Simulation summary

tetragonal Zr$_{2}$MoPd (space group P4/mmm)
functional: r2SCAN
V$_{zz}$(Zr): 3.61 ×10²¹ V/m²
η$_{Q}$(Zr): 0.07
unsigned quadrupole coupling constant (QCC) of Zr: 15.4 MHz
Zr NQR frequency ν$_{NQR}$ (highest line): 4.60 MHz
V$_{zz}$(Mo): -8.26 ×10²¹ V/m²
η$_{Q}$(Mo): 0.00

CaGe(PO4)2 (space group C2/c)
functional: GW (G0W0@r2SCAN)
calculated band gap: 7.94 eV

monoclinic CaPd$_{2}$F$_{8}$ (space group C2/m)
functional: r2SCAN
elastic stiffness constant C$_{46}$: 6.0 GPa

Sr3Ta2O8 (space group C2/c)
functional: r2SCAN
elastic stiffness constant C$_{11}$: 129 GPa
elastic stiffness constant C$_{12}$: 80.8 GPa
elastic stiffness constant C$_{13}$: 55.1 GPa
elastic stiffness constant C$_{22}$: 157 GPa
elastic stiffness constant C$_{23}$: 81.3 GPa
elastic stiffness constant C$_{33}$: 162 GPa

orthorhombic KGdZnS$_{3}$ (space group Cmcm)
functional: r2SCAN+rVV10
net magnetic moment μ: 0.00 μB per atom

Ti2Cu2Zn (space group Cmmm)
functional: r2SCAN
plasma frequency: 4.69 eV
v$_{F}$,rms: 4.31 ×10⁵ m/s
ρ$_{0λ}$ product: 9.91 ×10⁻¹⁶ Ω m²
lowest Drude plasma frequency: 2.81 eV
largest principal value of ω$_{p}$: 6.54 eV
resistivity × MFP along the best axis: 5.45 ×10⁻¹⁶ Ω m²

CoGaAlO4 (space group P41)
functional: r2SCAN+U
unsigned quadrupole coupling constant (QCC) of Ga: 7.83 MHz
Ga NQR frequency ν$_{NQR}$ (highest line): 4.48 MHz
V$_{zz}$(Al): 0.51 ×10²¹ V/m²
η$_{Q}$(Al): 0.44
unsigned quadrupole coupling constant (QCC) of Al: 1.81 MHz
Al NQR frequency ν$_{NQR}$ (highest line): 0.525 MHz

La2Pt2In (space group P4/mbm)
functional: r2SCAN
interband contribution to ε$_{2}$ at 3 eV: 14
interband contribution to ε$_{2}$ at 5 eV: 7.7

hexagonal Zr$_{5}$Sb$_{4}$ (space group P6$_{3}$/mcm)
functional: r2SCAN
average partial charge on zirconium by Bader partitioning: 1.14 e
average partial charge on antimony by Bader partitioning: -1.43 e

orthorhombic GaBr$_{2}$F (space group Pnna)
functional: r2SCAN+rVV10 shifted to the HSE06 gap
refractive index along the a axis at 589 nm: 1.80
refractive index along the b axis at 589 nm: 1.71
index of refraction along c at a wavelength of 589 nm: 1.66

rhombohedral BaPH (space group R3m)
functional: r2SCAN
conduction-band effective mass parallel to the ab plane: 0.51 m₀
electron mass parallel to the c-axis: 0.39 m₀

tetragonal Ba$_{5}$PdAu$_{4}$ (space group P4/mmm)
functional: r2SCAN
ħω_p (intraband, unscreened): 4.51 eV
lowest unscreened intraband plasma energy over electric-field directions: 4.19 eV
ħω of the lowest plasmon: 8.83 eV
fraction of incident sunlight absorbed by an opaque specimen: 50 %
visible light transmission (VLT) through a 10 nm film: 43 %
bandwidth of hyperbolic dispersion: 0.00 eV

BeCr2O4 (space group Pnma)
functional: r2SCAN+U
net magnetic moment μ: 0.00 μB per atom

YMg14Mn (space group Amm2)
functional: r2SCAN
V$_{zz}$(Y): 3.23 ×10²¹ V/m²
η$_{Q}$(Y): 0.37
V$_{zz}$(Mn): -2.36 ×10²¹ V/m²
η$_{Q}$(Mn): 0.11
unsigned quadrupole coupling constant (QCC) of Mn: 18.8 MHz
Mn NQR frequency ν$_{NQR}$ (highest line): 5.62 MHz

rhombohedral LaAu$_{9}$Bi$_{2}$ (space group R$\bar{3}$m)
functional: r2SCAN
ħω_p (intraband, unscreened): 3.16 eV
lowest unscreened intraband plasma energy over electric-field directions: 2.84 eV
ħω of the lowest plasmon: 11.01 eV
fraction of incident sunlight absorbed by an opaque specimen: 41 %
visible light transmission (VLT) through a 10 nm film: 23 %
bandwidth of hyperbolic dispersion: 0.00 eV

tetragonal Ti$_{2}$PdAu (space group P4/mmm)
functional: r2SCAN
atomic volume: 16.1 Å³ per atom